crystal	space group	system	method	remark	result
reaction SiH₂(OH)-SiH₂SiH₃ + OH⁻ (Si-Si cleavage, aqueous, Si cluster model)	-	associative pathway, 3 additional explicit waters, etchant concentration 1 mol/L	ωB97M-V/SMD//B3LYP-D4	this method missed its lab check; the change with temperature is unreliable	free energy of activation ΔG_act (80 °C, max. rise from reactants or any prior minimum) 48.4 kJ mol⁻¹; decadic logarithm of the Eyring–Polanyi rate per bond in s⁻¹ at 80 °C with etchant at 1 mol dm⁻³ 5.7
Ti(HCl)(NH) adsorbed on N/Ti-terminated TiN(100)	-	-	rev-vdW-DF2	-	intra-adsorbate N–H bond length 1.02 Å
gas-phase reaction HfCpCl3 + SiH(NH2)3 → HfHCl3 + Si(NH2)3(cyclo[CHCHCHCHCH])	-	second reactant: a molecular model of a hydride on nitride; surface modeled: silicon nitride	transition-state theory with Eckart tunneling on ωB97M-V//ωB97X-D3(BJ)	not checked against measurements; another of the model's groups binds in the highest saddle, which may lie too low	log10 of the bimolecular rate constant in cm³/(molecule·s) at 100 °C (high-pressure limit) -36.2; log10 of the bimolecular rate constant in cm³/(molecule·s) at 200 °C (high-pressure limit) -32.1; log10 of the bimolecular rate constant in cm³/(molecule·s) at 300 °C (high-pressure limit) -29.5; log10 of the bimolecular rate constant in cm³/(molecule·s) at 400 °C (high-pressure limit) -27.6
rutile SnO₂	P4₂/mnm, no. 136	Sn-site Fe, charge -1, spin 5/2, about D2h symmetry, nucleus: Fe with 6 O at 2.04 to 2.05 Å, part of the defect and with the most spin	DD-PBE0 on HSE06 geometries	-	atomic spin population (Voronoi partitioning) 4.338 electrons
Si(100) 2×1 with both atoms of every dimer bearing one F	-	etch step F2(g) → F (on a further Si) + F (on its neighbour Si and a further Si), with the surface's Si-Si parted (the first reaction of F2 near the Ge-Si back bond of (*Si)2GeF2; once the site has reacted with 1 F2; Ge in place of the reacting Si atom), 1.18 nm² surface cell	r²SCAN+rVV10	this method missed its lab check on barriers; another bond may react more easily; the saddle may be that of another motion	activation barrier relative to the adsorbed state 0.03 eV; ΔETS (relative to the separated reactants) -0.15 eV; reverse activation energy 5.53 eV; Ea,overall (largest rise from any state to a later one) 0.03 eV
*O₃ → *O₂ + *O on Rh(111) predosed with chlorine to 4.0 atoms nm⁻²	-	surface cell area 1.01 nm²	optB88-vdW//rev-vdW-DF2	the same calculation in rev-vdW-DF2 missed its lab check on clean surfaces' barriers; a stray imaginary mode, so a lower structure may lie near; no saddle was found on the path	height of the proposed path's energy maximum above the individually adsorbed products 2.36 eV; apparent activation energy along the proposed path, relative to the reactant in the gas phase -2.49 eV
reaction Mo(CH2CHCH2)Cp(CO)2* → MoCp(CO)2* + CH2CHCH2* on Mo(110) precovered with 1.1 (Cp) per nm²	-	surface cell area 1.75 nm²	RPBE//rev-vdW-DF2	the saddle has no imaginary mode on a rigid slab; the clean surface's value is doubtful	change in transition-state energy from the clean surface, with both energies relative to the gas 0.07 eV
gaseous IrBr2⁺	-	quintet, cation of: iridium dibromide	B2GP-PLYP-D3(BJ)//ωB97X-D3(BJ)	the singlet is spin-contaminated, so the true gap may differ much; a ground state's spin is unsure	relative electronic energy of the singlet (quintet = 0) 0.21 eV
LaRhSi3	I4mm	r2SCAN structure	HSE06 hybrid DFT	-	ρ₀λ product along a (constant mean free path approximation) 16.8 ×10⁻¹⁶ Ω m²; (ρ₀λ)_c, constant mean free path 19.1 ×10⁻¹⁶ Ω m²; ρλ (constant λ, from direction-averaged σ) 17.5 ×10⁻¹⁶ Ω m²
hydroxylated ZrO₂(1̄11) in the monoclinic phase, with 4.5 bridging OH/nm²	-	reaction O-H* + Hf(MeCp)2Me2 → O-Hf(MeCp)Me2* + MeCpH (Hf(MeCp)2Me2 = dimethylbis(methylcyclopentadienyl)hafnium), 1.33 nm² supercell	ωB97M-V//r²SCAN+rVV10	r2SCAN+rVV10 missed its lab check on barriers; a lower path may exist	activation energy from the adsorbed state 1.37 eV; saddle-point energy relative to the isolated reactants 0.13 eV
product adduct of the vapor-phase abstraction step MoF₆ + CH₃ → MoF₅ + CH₃F	-	S = 1/2	PBE0-D3(BJ)//ωB97X-D3(BJ)	not checked against measurements	H − H(separated reactants) at 298 K -142.6 kJ mol⁻¹
an extra Mo atom in amorphous SiBCN with 8% H	-	charge +1, Fermi level at mid-gap, mean over cells' lowest sites	HSE06 on r²SCAN geometries	not checked against measurements; the glass is a bond-switching model; the guest binds to a flaw of the glass in some cells; the glass settled further in some cells	solution energy relative to an isolated Mo atom -4.32 eV
planar-constrained hexagonal h-AlN with 8.33% of the cations replaced by Ca and 8.33% by Zr	-	stress-free, Al₄₀Ca₄Zr₄N₄₈ SQS supercell, one configuration	DFT-LDA	not checked against measurements	energy relative to the wurtzite-type (B4) structure 148.5 meV per formula unit
separation of gas-phase Co(OH) into neutral Co and OH fragments	-	-	PBE0-D3(BJ)//ωB97X-D3(BJ)	not checked against measurements	BDE(0 K) 3.45 eV
bare NiAl(110)	-	O atom (bonded to N, and to Al of the surface) of intact adsorbed Co(CO)3(NO), coverage 1.08 per nm²	RPBE ΔSCF on r²SCAN+rVV10 geometries	not checked against measurements	O 1s binding energy shift relative to O bonded to N in gas-phase Co(CO)₃(NO) (work function of the adsorbate-free surface added) -5.13 eV
an N dangling bond (backed by two Si) near the interface of Si3N4 on the polar faces of Al0.25Ga0.75N	-	3.3 Å into the amorphous Si3N4 from interface 2, the N face, (000-1), of Al0.25Ga0.75N against Si3N4, total charge 0, reaction: N• + H2 → N-H + H	RPBE + transition-state theory with a kT/h prefactor	one path at one site in one model; the released atom ends up bonded, not free; more than one step, with one saddle converged; the reactants have a lower arrangement; not checked against measurements	order of magnitude, log10(k/s⁻¹), of the forward rate with zero-point vibrational energy correction at 125 °C 10.5; order of magnitude, log10(k/s⁻¹), of the forward rate with zero-point vibrational energy correction at 400 °C 11.7
gaseous RuHCl3	-	name: trichlorohydridoruthenium	CCSD(T)//ωB97X-D3(BJ)	not checked against measurements; a ground state's spin is unsure; spin-contaminated	vertical electron affinity EA_v 2.68 eV
gas-phase reaction MoF5(NEt2) → MoF5 + NEt2	-	-	PBE0-D3(BJ)	-	r(Mo-N), leaving ligand, reactant geometry 1.906 Å; total Wiberg-Mayer bond order to the dissociating ligand 1.15; relaxed bond force constant k_relaxed for the bond that dissociates 390 N/m; total Bader charge of the departing ligand in the reactant complex -0.07 e; vertical bond dissociation energy, electronic energy only 321 kJ mol⁻¹
gas-phase dissociation PhEt⁺ → Ph + C2H5⁺	-	parent molecule: ethylbenzene	ωB97M-V//ωB97X-D3(BJ)	not checked against measurements	dissociation energy D_0 3.77 eV
quartz-type GeO₂	-	v_O-mediated F_O diffusion, path: the lowest for long-range travel, charge +1	r2SCAN meta-GGA	a rival form or path lies close; not checked against measurements	Em(ΔV/V0 = -1.5%, hydrostatic strain) 3.364 eV; Em(ΔV/V0 = +1.5%, hydrostatic strain) 3.421 eV; hopping barrier for (001) biaxial strain of -2% 3.361 eV; hopping barrier for (001) biaxial strain of +2% 3.417 eV; migration energy at -1% strain under uniaxial stress along [100], most favorable orientation 3.377 eV; migration energy at +1% strain under uniaxial stress along [100], most favorable orientation 3.387 eV
clean Ru(0001) surface	-	reaction RuCpEt(CO)2 → C9H9O2Ru* + H* (by C-H scission; RuCpEt(CO)2 = dicarbonyl(cyclopentadienyl)(ethyl)ruthenium) at a full inhibitor layer of aniline (bound by aniline → C6H6N* + ½ H2; 1.9 per nm²), 1.57 nm² supercell	optB88-vdW//r²SCAN+rVV10	not checked against measurements	reaction energy before product desorption, relative to the separated reactants -1.40 eV
Pt_2 cluster on the clean W-terminated WC(0001) surface	-	lowest-energy structure found, unreacted with the surface	RPBE	the same calculation in r2SCAN+rVV10 missed its lab check	cluster binding energy per atom vs. separated adatoms on the surface (positive = bound) -0.03 eV; adatom detachment energy (one atom, final state an isolated adatom) -0.05 eV; E/atom above the bulk metal -0.83 eV; binding energy per atom relative to free atoms (positive = bound) 5.66 eV
an isolated pair of neutral C and Co atoms	-	lowest electronic state found, head-on collision, by centre-of-mass energy	scalar-relativistic Hartree-Fock	not checked against measurements	turning-point distance for a collision energy of 3000 eV 0.2098 Å
Y-doped zinc-blende AlN (41.7% of cations replaced)	-	stress-free, Al₂₈Y₂₀N₄₈ SQS supercell, one configuration	r²SCAN+rVV10	-	Bader charge of Al (average) 2.47 e; Bader charge of Y (average) 1.94 e; Bader charge of N (average) -2.25 e